Calculated properties

Task: estimate the HSE06 on r²SCAN geometries result for an O atom (of a hydroxyl; neighbours In at 2.22 Å (which has 6 O), In at 2.24 Å (3 O), Zn at 2.24 Å (5 O); H at 0.967 Å; 0.97 Å from the defect) at interstitial H (charge -1; as a hydroxyl; nearest metals Zn at 2.5 Å, In at 2.5 Å, In at 2.7 Å, Zn at 2.7 Å and Zn at 2.8 Å) in a-InGaZnO4 model prepared by cooling at 270 K/ps (remark: such values missed their lab check; a learned potential made the glass; the structure isn't a minimum in HSE06; it may ionize in a larger cell; metals trap two of the electrons, and in HSE06 such forms are almost never as stable as charge +1; includes a lasting rearrangement of the glass).
Answer: ¹⁷O quadrupolar coupling constant C_Q -6.08 MHz and EFG tensor asymmetry 0.34

Task: estimate the GGA-PBEsol result for adsorbed atomic H on the (0001) surface of Ru [P63/mmc] (unreconstructed, with the B step (close-packed, with a triangular microfacet), on the vicinal (01-19) surface with terraces 10.5 Å wide on average, between A and B steps in turn, one H per 8.1 Å of step, with H at the step, in an hcp hollow, bonded to 1 Ru of the step's foot and 2 Ru of the terrace) (remark: not checked against measurements; on a coarse k-mesh; may be a saddle).
Answer: relative energy (lowest-energy step site set to zero) 0.24 eV

Task: estimate the optB88-vdW//r²SCAN+rVV10 result for the reaction [C4H9S]* + Hf(NO3)4 → NO3* + [C4H9S]Hf(NO3)3 at a full inhibitor layer of butanethiol (bound by BuSH → C4H9S* + ½ H2; 6.1 per nm²), less one molecule per cell, on bare copper(111) (supercell area of 1.48 nm²) (remark: not checked against measurements; from a constrained structure, not a true saddle; the products lie above the transition state).
Answer: ETS − E(separated reactants) 1.11 eV

Q: What does HSE06+rVV10 on r²SCAN+rVV10 geometries give for one Pd atom on free-standing monolayer h-BN with a four-atom hole (one N and its three neighbours) whose 6 rim atoms are replaced by O (remark: not checked against measurements)?
A: The penetration barrier through the sheet from the landing site is 0.09 eV.

Task: estimate the rev-vdW-DF2//r²SCAN+rVV10 result for the reaction MoO2Cl2 → MoO2Cl* + Cl* at a full inhibitor layer of butanal (bound by butanal → C4H7O* + ½ H2; 5.6 per nm²) on bare TiN(100) (1.78 nm² cell) (remark: not checked against measurements).
Answer: ΔE_rxn (separated reactants → adsorbed products) -0.56 eV

Task: estimate the r2SCAN meta-GGA result for cubic cobalt disilicide (CoSi2) [Fm-3m, cubic] (fluorite structure, uniaxial tension along [110], all other stress components relaxed).
Answer: length of the most stretched Co–Si bond at 0% tensile strain 2.300 Å, length of the most stretched Co–Si bond at 1% tensile strain 2.307 Å, length of the most stretched Co–Si bond at 2.5% tensile strain 2.319 Å, length of the most stretched Co–Si bond at 5% tensile strain 2.344 Å, length of the most stretched Co–Si bond at 7.5% tensile strain 2.374 Å and length of the most stretched Co–Si bond at 10% tensile strain 2.407 Å

Q: What does BEEF-vdW on rescaled rev-vdW-DF2 geometries give for substitutional N at the Al site 4.9 Å below the Al/Sc-terminated Al3Sc(111) surface (N displaced from the lattice site after relaxation) (remark: the same calculation in rev-vdW-DF2 missed its lab check on pure metals)?
A: The substitution energy E_sub with NH3 gas minus 3/2 H2 as the N reservoir and solid Al as the Al reservoir is 1.15 eV.

Q: What does PBE0-D3(BJ) give for gaseous AlCl3(NCMe) (NCMe: acetonitrile)?
A: The R(Al-Cl), central atom-ligand is 2.107 Å, the R(Al-N), central atom-ligand is 1.969 Å, the central Al atomic charge from intrinsic atomic orbitals is 0.98 e and the QTAIM charge on the central Al is 2.46 e.

Task: estimate the r²SCAN+rVV10 result for the etch step (*Si)Ge(OH)3 + HF(g) → *SiH + GeF(OH)3(g) (HF breaking the last Ge-Si back bond) on Si(111) surface with each topmost Si atom bonded to one H atom (in-plane cell area of 1.15 nm²) (remark: its k-points omit Γ, so the gap may be too wide).
Answer: slab valence band maximum (VBM) including surface states, relative to vacuum, before reaction -5.17 eV, lowest unoccupied orbital energy of the initial slab on the absolute vacuum scale -3.74 eV and E_HOMO of the reacted slab (E_vac = 0, any gas product removed) -5.05 eV

Task: estimate the ωB97X-D3(BJ) result for gaseous GaF3(SMe2) (name: (dimethyl sulfide)trifluorogallium).
Answer: zero-point energy EZP 2.310 eV

Q: What does r²SCAN+rVV10 give for the reaction O-H* + Ru(EtCp)2 → O-Ru(EtCp)* + EtCpH (Ru(EtCp)2 = bis(ethylcyclopentadienyl)ruthenium) at a full inhibitor layer of acetylacetone (enol) (bound by Hacac + OH* → C5H7O2* + H2O; 3.6 per nm²), less one molecule per cell, on amorphous Al2O3 with 7.2 OH/nm² (supercell area of 1.11 nm²) (remark: not checked against measurements; one patch of a glass that a learned potential made; the slab has a lower form)?
A: The ΔE_rxn (separated reactants → adsorbed products) is 1.79 eV.

Q: What does LAK with a full core hole on r²SCAN geometries give for an O atom (neighbours Ga at 1.82 Å (which has 4 O), Ga at 1.83 Å (4 O), Zn at 2.06 Å (4 O); 3.9 Å from the defect) at an O vacancy (charge 0; the missing O was bonded to 1 In, 1 Ga and 1 Zn; nearest metals Zn at 1.7 Å, In at 2.0 Å, Ga at 2.6 Å, Zn at 3.2 Å and Ga at 3.6 Å) in In-Ga-Zn oxide (amorphous, 1:3:2 metal atomic ratio) (remark: such values missed their lab check; a learned potential made the glass)?
A: The defect-induced shift of the same atom's O K-edge onset is -0.10 eV and the O K-edge absorption centroid shift relative to the same atom without the defect is 0.13 eV.

Q: What does PBEsol on r²SCAN geometries give for a primary knock-on silicon atom in hexagonal silicon carbide (SiC) [P63mc, hexagonal] (polytype 4H, site: one of the inequivalent positions, coordination: 4 C, cell: 192 atoms at 0 K, recoil direction: [-0.2 -0.8 1 0.35], angle to bonded-neighbor direction: 54°, impact parameter: 0.7 Å to Si lying 4.3 Å ahead, recoil energy: 67.5 eV, one run) (remark: not checked against measurements)?
A: The E_stored (relaxed defect configuration) is 15.90 eV.

Task: estimate the LAK on r²SCAN geometries result for an In atom (bonded to 6 O; 2.58 Å from the defect) at interstitial H (charge -1; as a hydroxyl; nearest metals Zn at 2.4 Å, In at 2.5 Å, Zn at 2.6 Å, In at 2.6 Å and Zn at 2.8 Å) in amorphous In-Zn oxide (In:Zn = 1:3) (remark: such values missed their lab check, which had only other elements; a learned potential made the glass; metals trap two of the electrons, and in HSE06 such forms are almost never as stable as charge +1; includes a lasting rearrangement of the glass).
Answer: nuclear quadrupole interaction constant C_Q(¹¹⁵In) 201 MHz

Task: estimate the GGA-PBEsol result for wurtzite Al0.75Sc0.25N with Zn on 8.33% of the cation sites and Hf on 8.33% of the cation sites (stress-free, one quasi-random Al28Sc12Hf4Zn4N48 cell).
Answer: piezoelectrically stiffened longitudinal sound velocity along the c axis 7.43 km s⁻¹

Q: What does r²SCAN on HSE06 geometries give for C replacing Al in aluminum nitride (AlN) (charge +2, spin 1/2, about Cs symmetry, nucleus: N with 3 Al at 1.88 to 1.90 Å, with the most spin) (remark: in a test radical the isotropic part was over 25% off the all-electron value)?
A: The ¹⁴N isotropic hyperfine coupling constant is 47.4 MHz and the axial part b of the ¹⁴N hyperfine interaction (A∥ = a_iso + 2b) is 37.2 MHz.

Q: What does B2GP-PLYP-D3(BJ)//ωB97X-D3(BJ) give for the gas-phase dissociative electron attachment e⁻ + Ir(EtCp)(C2H4) → Ir(C2H4) + EtCp⁻ (remark: not checked against measurements)?
A: The thermochemical reaction threshold ΔE(0 K) is 2.47 eV.

Task: estimate the HSE06 on r²SCAN geometries result for an In atom (bonded to 6 O; 3.95 Å from the defect) at interstitial H (charge +1; as a hydroxyl; nearest metals Ga at 2.4 Å, Ga at 2.5 Å, In at 2.7 Å, Ga at 2.8 Å and Ga at 3.0 Å) in amorphous indium gallium oxide with an atomic In:Ga ratio of 1:5 (remark: such values missed their lab check, which had only other elements; a learned potential made the glass; the sign means little, as η is near 1).
Answer: nuclear quadrupole interaction constant C_Q(¹¹⁵In) 174 MHz

Q: What does ωB97M-V//PBE0-D3(BJ) give for the gas-phase reaction ZrPh4 → ZrPh3 + Ph (remark: not checked against measurements)?
A: The bond-breaking enthalpy at 298 K is 351.4 kJ/mol, the reaction Gibbs free energy at 298 K and 1 bar is 297 kJ/mol, the reaction Gibbs free energy at 500 K and 1 bar is 256 kJ/mol and the reaction Gibbs free energy at 700 K and 1 bar is 216 kJ/mol.

Task: estimate the RPBE//r²SCAN+rVV10 result for the removal of one surface atom as H2O(g) on hydroxylated α-quartz SiO2(0001) with 9.7 geminal silanols per nm², after adsorption of 5.6 HCl per nm² (cell area 1.44 nm²) (remark: not checked against measurements; an upper bound).
Answer: lowest-energy removal cost among the sites examined, any ligands taken off the surface 0.58 eV

Task: estimate the RPBE//rev-vdW-DF2 result for AlCl* → Al* + Cl* on Rh(111).
Answer: forward barrier Ea,fwd, referenced to the adsorbed reactant 1.36 eV and ETS − E(gas-phase reactant) -1.51 eV

Q: What does optB88-vdW//rev-vdW-DF2 give for the reaction HCl* → Cl* + H* on Ir(111) precovered with 5.8 O per nm² (1.03 nm² cell) (remark: the same calculation in rev-vdW-DF2 missed its lab check on clean surfaces' barriers; any barrier to entering the layer is left out)?
A: The ETS − E(gas-phase reactant) is -0.29 eV.

Q: What does ωB97M-V with measured sublimation enthalpies give for the reaction Mo(PhMe)2(g) + 7 chd(g) → Mo(s) + 28/3 C6H6(g) + 8 H2(g) (chd: 1,3-cyclohexadiene) (remark: this method missed its lab check)?
A: The ΔH(298 K) of reaction is -2.69 eV.

Task: estimate the r²SCAN+rVV10 result for AlMe2Cl adsorbed on hydroxylated tetragonal SrTiO3(001), SrO-ended, with 3.3 OH that bridge two Sr and 3.3 lattice OH per nm² (associative (non-dissociative) adsorption at 0.83 nm⁻²) (remark: partly dissociated, with a bond stretched by over 18%; the real surface's reconstruction is left out; the surface is metastable, as it has a lower form).
Answer: distortion energy of the surface on adsorption 1.02 eV, adsorbate preparation energy 2.06 eV, E_int between the deformed adsorbate and surface -6.29 eV and E_ads,nl (nonlocal dispersion part of the adsorption energy) -0.47 eV

Q: What does r2SCAN meta-GGA give for the Al adatom on Al-terminated D023 Al3Zr(001) (ideal cut, lowest-energy termination) (remark: not checked against measurements; this ideal face wouldn't be stable in equilibrium)?
A: The effective formation energy at 300 °C relative to the stoichiometric bulk crystal is 0.14 eV.

Task: estimate the HISS result for Ir on Ga's site in wurtzite GaN [P63mc] (net spin 1 μB at charge +1 and 2 μB at charge 0) (remark: such values missed their lab check).
Answer: vertical emission energy for recombination of a conduction band electron with the defect in charge state +1 1.24 eV, vertical optical transition energy for electron ionization at q = 0 2.60 eV, vertical photoluminescence energy for hole capture at charge 0 1.46 eV and vertical excitation energy from the VBM to the defect level, initial charge state +1 2.82 eV

Q: What does harmonic transition-state theory on RPBE//rev-vdW-DF2 give for dissociation of adsorbed RhCl3 into adsorbed RhCl2 and an adsorbed Cl atom on Si-terminated MnP-type RhSi(011) (axes b < a < c) (remark: the barrier may be too low, as DFT didn't follow the whole path; it probably has a faster way to split)?
A: The log10 k_fwd (s⁻¹) at 200 °C is 7.6, the log10 k_fwd (s⁻¹) at 300 °C is 8.5, the log10 k_fwd (s⁻¹) at 400 °C is 9.2, the log10 of the reverse reaction rate per site in s⁻¹ at unit coverages and 300 °C is 1.3 and the reactive sticking coefficient at 300 °C (log10) is 0.0.

Q: What does transition-state theory on r²SCAN+rVV10 give for bis(cyclopentadienyl)ruthenium adsorbed on β-Si3N4(0001) surface with OH and NH densities of 6.0 and 6.0 nm⁻², respectively (10 Pa gas pressure, 1.50 nm² cell) (remark: not checked against measurements; the slab has a lower form)?
A: The log10 of the equilibrium site occupancy (fraction of sites) by the intact molecule at 250 °C, neglecting reactions is -7.2.

Q: What does HSE06 on r²SCAN+rVV10 geometries give for a polar o-phase (Pca21) ZrO2 (111) film with 3 layers of metal ions and vacuum on both sides (polar axis along c, 4 H2O adsorbed on each surface per 46 Å² cell) (remark: not checked against measurements; some molecules are loosely bound and turn easily; sensitive to the arrangement of H; the k-mesh can miss a band edge)?
A: The IP of the P+ surface is 5.94 eV, the IP on the negative side of the polarization is 6.54 eV, the electron affinity (positive polarization face) is 0.96 eV, the Eea (negatively polarised face) is 1.55 eV and the calculated energy gap (counting any surface states) is 4.99 eV.

Task: estimate the r²SCAN with HSE06 band edges result for Mo replacing Ga in gallium phosphide (GaP) (remark: less sure for a partly filled d or f shell).
Answer: (+/0) charge transition level above the VBM 0.95 eV, (+/0) charge transition level below the CBM 1.31 eV, (0/-) charge transition level above the VBM 1.39 eV and (0/-) charge transition level below the CBM 0.87 eV

Task: estimate the GGA-PBEsol result for Ca/Si co-substituted wurtzite AlN with cation-site fractions of 25% Ca and 25% Si (fully relaxed, single Al24Ca12Si12N48 SQS, single domain) (remark: not checked against measurements; functionals disagree widely).
Answer: piezoelectric stress constant e33 1.34 C m⁻²

Q: What does rev-vdW-DF2//r²SCAN+rVV10 give for the ligand transfer O* + SO2Cl2 → O-SO2Cl* + Cl*, which hands Cl to a top Hf atom (originally bonded to 6 O) on clean m-HfO2(-111) (cell area 1.31 nm²) (remark: not checked against measurements)?
A: The E_ads before reaction (negative = bound) is -0.67 eV.